First-principles data

| Crystal | Symmetry | Case | Functional | Remark | Result |
|---|---|---|---|---|---|
| m-ZrO2 | - | Cl_{O}–Y_{Zr}, charge +1, spin 1/2, on the O site with 3 Zr at a mean 2.09 Å, about C1 symmetry, nucleus: Zr with 7 O at 2.04 to 2.28 Å, 2.21 Å from the atom with the most spin | HSE | this charge is never the stable one | quadrupole interaction constant eQV_zz/h for zirconium-91 22.8 MHz; asymmetry parameter of the electric-field-gradient (EFG) tensor 0.30; spin density integrated over the atom's Voronoi cell -0.012 electrons; s-orbital spin population in the atom's PAW sphere -0.001 electrons; p-projected spin magnetization within the atom's PAW sphere -0.001 electrons; d-orbital spin population in the atom's PAW sphere -0.009 electrons |
| Hf1 O4 Zr1 | #7 | Y_{Zr}–H_{i}, polar orthorhombic phase, Hf and Zr in alternate (001) planes, charge -1, spin 1/2, about C1 symmetry, nucleus: Zr with 7 O at 2.11 to 2.28 Å and 1 H at 2.50 Å, with the most spin | PBEsol on HSE06 geometries | not checked against measurements; this charge is never the stable one | quadrupole interaction constant eQV_zz/h for zirconium-91 24.4 MHz |